DFT results

(11-20)-oriented Si4C surface (R-3m), 3.5 Å slab
functional: AM05
remark: doubtful
density of states within about 0.2 eV of the Fermi level: 0.242 states/eV per atom

InGaSe2 (P4/mmm)
functional: AM05
remark: doubtful: it includes the strain energy of another functional's geometry
energy of mixing from InSe and GaSe in the Fm-3m structure: 18.46 meV/atom